Calculated properties

SrSbP (P4/nmm), under biaxial strain of +2.4% in the (001) plane, other dimensions fixed
functional: r2SCAN
mean nearest-neighbour (NN) spacing: 2.654 Å
shortest center-to-vertex distance in the Sr coordination polyhedron: 3.040 Å
longest Sr bond length in the first coordination shell: 3.322 Å

TaWS$_2$Se$_2$ (P3m1), +2.4% uniaxial deformation along [1$\bar{1}$00], cell otherwise fixed
functional: PBE+D3(BJ)
mean nearest-neighbour (NN) spacing: 2.494 Å
shortest center-to-vertex distance in the W coordination polyhedron: 2.429 Å
longest W bond length in the first coordination shell: 2.566 Å

Ga$_2$S$_2$Se (P$\bar{3}$m1), under an applied pressure of 4 GPa
functional: PBE+D3(BJ)
remark: doubtful
mean nearest-neighbour (NN) spacing: 2.308 Å
shortest center-to-vertex distance in the Se coordination polyhedron: 2.292 Å
longest Se bond length in the first coordination shell: 2.292 Å

NaGaSeTe (P6$_3$mc), lattice parameters set to InGaSeTe values
functional: r2SCAN+D3(BJ)
mean nearest-neighbour (NN) spacing: 2.744 Å
average Na-site bond length (4 nearest neighbors): 2.973 Å

In$_3$GaO$_6$ (R32), under biaxial strain of +2.25% in the (10$\bar{1}$0) plane, other dimensions fixed
functional: PBEsol
mean nearest-neighbour (NN) spacing: 2.079 Å
shortest center-to-vertex distance in the In coordination polyhedron: 2.127 Å
longest In bond length in the first coordination shell: 2.346 Å

GeSi$_5$ (P31m), lattice parameters set to SnSi$_5$ values
functional: PBE
mean nearest-neighbour (NN) spacing: 2.435 Å
average Ge-site bond length (4 nearest neighbors): 2.483 Å

Mg$_2$Cd$_2$Te$_3$Se (C2), under biaxial strain of -1.5% in the (001) plane, other dimensions fixed
functional: PBEsol
mean nearest-neighbour (NN) spacing: 2.649 Å
shortest center-to-vertex distance in the Se coordination polyhedron: 2.551 Å
longest Se bond length in the first coordination shell: 2.645 Å

Mo4SeTe7 (Pm), +1% uniaxial strain along [100], other dimensions held
functional: PBE+D3(BJ)
mean nearest-neighbour (NN) spacing: 2.679 Å
shortest center-to-vertex distance in the Se coordination polyhedron: 2.518 Å
longest Se bond length in the first coordination shell: 2.523 Å

Cd3Ga2SnO8 (Cm), +2% biaxial strain in the (100) plane, other dimensions held
functional: PBE
mean nearest-neighbour (NN) spacing: 2.070 Å
shortest center-to-vertex distance in the Cd coordination polyhedron: 2.188 Å
longest Cd bond length in the first coordination shell: 2.744 Å

rutile TiO2 (P42/mnm), +2% uniaxial strain along [001], other dimensions held
functional: PBE
mean nearest-neighbour (NN) spacing: 1.980 Å
shortest center-to-vertex distance in the Ti coordination polyhedron: 1.980 Å
longest Ti bond length in the first coordination shell: 2.009 Å

Sb$_{10}$Se$_3$ (R$\bar{3}$m), lattice parameters set to Sb$_{10}$Te$_3$ values
functional: PBE+D3(BJ)
mean nearest-neighbour (NN) spacing: 2.929 Å
mean first-shell distance at the Se site: 2.964 Å

ZB InAs, +1.5% uniaxial deformation along [111], cell otherwise fixed
functional: LDA
mean nearest-neighbour (NN) spacing: 2.620 Å
shortest center-to-vertex distance in the In coordination polyhedron: 2.620 Å
longest In bond length in the first coordination shell: 2.632 Å

Ge$_7$Si$_5$ (Cm), [001], [010] shear strain component = +4.5%
functional: PBEsol
mean nearest-neighbour (NN) spacing: 2.387 Å
shortest center-to-vertex distance in the Ge coordination polyhedron: 2.386 Å
longest Ge bond length in the first coordination shell: 2.466 Å

InGa$_2$AlO$_6$ (R3), under biaxial strain of +2.4% in the (0001) plane, other dimensions fixed
functional: PBEsol
mean nearest-neighbour (NN) spacing: 1.972 Å
shortest center-to-vertex distance in the O coordination polyhedron: 1.952 Å
longest O bond length in the first coordination shell: 2.288 Å

monoclinic Cs2PdI2F4 (No. 12), +2.4% biaxial strain in the (010) plane, other dimensions held
functional: PBE
mean nearest-neighbour (NN) spacing: 2.405 Å
shortest center-to-vertex distance in the I coordination polyhedron: 2.869 Å
longest I bond length in the first coordination shell: 3.097 Å

GaAl$_4$P$_2$Sb$_3$ (R3m), under biaxial strain of -2.25% in the (10$\bar{1}$0) plane, other dimensions fixed
functional: PBEsol
mean nearest-neighbour (NN) spacing: 2.460 Å
shortest center-to-vertex distance in the P coordination polyhedron: 2.338 Å
longest P bond length in the first coordination shell: 2.464 Å

Sr3Ti2SnO9 (P4/mmm), +4.5% biaxial strain in the (001) plane, other dimensions held
functional: PBE
mean nearest-neighbour (NN) spacing: 2.193 Å
shortest center-to-vertex distance in the Sn coordination polyhedron: 2.093 Å
longest Sn bond length in the first coordination shell: 2.098 Å

AgCrSe$_2$ (R3m), lattice parameters set to AgCrS$_2$ values
functional: PBEsol
mean nearest-neighbour (NN) spacing: 2.388 Å
mean first-shell distance at the Se site: 2.458 Å

La$_2$Co$_3$ (Cmce), +2.4% uniaxial deformation along [001], cell otherwise fixed
functional: PBEsol
mean nearest-neighbour (NN) spacing: 2.585 Å
shortest center-to-vertex distance in the Co coordination polyhedron: 2.355 Å
longest Co bond length in the first coordination shell: 2.430 Å

AlNbO4 (P-4m2), on the lattice of TiNbO4
functional: PBEsol
mean nearest-neighbour (NN) spacing: 1.925 Å
average Al-site bond length (4 nearest neighbors): 1.928 Å

PbBr$_2$ (Pnma), +2% uniaxial deformation along [100], cell otherwise fixed
functional: rev-vdW-DF2
mean nearest-neighbour (NN) spacing: 3.064 Å
shortest center-to-vertex distance in the Pb coordination polyhedron: 3.063 Å
longest Pb bond length in the first coordination shell: 3.065 Å

TlGaAs$_2$ (P4/mmm), lattice parameters set to TlInAs$_2$ values
functional: PBEsol
mean nearest-neighbour (NN) spacing: 2.794 Å
average Ga-site bond length (8 nearest neighbors): 2.929 Å

delafossite YCuO$_2$ (R$\bar{3}$m), +1% uniaxial deformation along [0001], cell otherwise fixed
functional: PBEsol
mean nearest-neighbour (NN) spacing: 1.932 Å
shortest center-to-vertex distance in the Cu coordination polyhedron: 1.817 Å
longest Cu bond length in the first coordination shell: 1.817 Å

InGa$_2$AsSb$_2$ (P3m1), [0001], [1$\bar{1}$00] shear strain component = +2.25%
functional: PBEsol
mean nearest-neighbour (NN) spacing: 2.614 Å
shortest center-to-vertex distance in the As coordination polyhedron: 2.580 Å
longest As bond length in the first coordination shell: 2.624 Å

W$_3$MoSe$_4$Te$_4$ (Pm), [001], [010] shear strain component = +2.4%
functional: r2SCAN+rVV10
mean nearest-neighbour (NN) spacing: 2.610 Å
shortest center-to-vertex distance in the Te coordination polyhedron: 2.689 Å
longest Te bond length in the first coordination shell: 2.819 Å

TiMo3N4 (P-3m1), +2% biaxial strain in the (0001) plane, other dimensions held
functional: LDA
mean nearest-neighbour (NN) spacing: 2.147 Å
shortest center-to-vertex distance in the Ti coordination polyhedron: 2.171 Å
longest Ti bond length in the first coordination shell: 2.171 Å

Al$_2$SeS, 2D form, isotropic in-plane strain of +1%
functional: PBEsol
mean nearest-neighbour (NN) spacing: 2.390 Å
z$_{max}$ − z$_{min}$ of the atomic positions: 4.794 Å
shortest center-to-vertex distance in the Se coordination polyhedron: 2.433 Å
longest Se bond length in the first coordination shell: 2.433 Å

HfNbSe$_4$, 2D form
functional: PBEsol
mean nearest-neighbour (NN) spacing: 2.608 Å
z$_{max}$ − z$_{min}$ of the atomic positions: 3.274 Å
a: 3.550 Å
b-axis length: 6.174 Å
average Nb-site bond length (6 nearest neighbors): 2.602 Å

ZrS$_2$ (P2$_1$/c), under biaxial strain of +1.6% in the (010) plane, other dimensions fixed
functional: PBEsol
mean nearest-neighbour (NN) spacing: 2.525 Å
shortest center-to-vertex distance in the S coordination polyhedron: 2.472 Å
longest S bond length in the first coordination shell: 2.692 Å

GaTe, 2D form, isotropic in-plane strain of +0.75%
functional: PBEsol
mean nearest-neighbour (NN) spacing: 2.556 Å
z$_{max}$ − z$_{min}$ of the atomic positions: 4.960 Å
shortest center-to-vertex distance in the Ga coordination polyhedron: 2.438 Å
longest Ga bond length in the first coordination shell: 2.673 Å

ScTaO$_4$ (P2$_1$/c), lattice parameters set to YTaO$_4$ values
functional: r2SCAN
mean nearest-neighbour (NN) spacing: 2.041 Å
average Sc-site bond length (6 nearest neighbors): 2.221 Å

GeSb2Te4, sheet, -1% uniaxial strain along a shortest lattice vector
functional: PBE
mean nearest-neighbour (NN) spacing: 3.000 Å
z$_{max}$ − z$_{min}$ of the atomic positions: 10.91 Å
shortest center-to-vertex distance in the Ge coordination polyhedron: 3.000 Å
longest Ge bond length in the first coordination shell: 3.007 Å
in-plane transverse strain: 0.189 %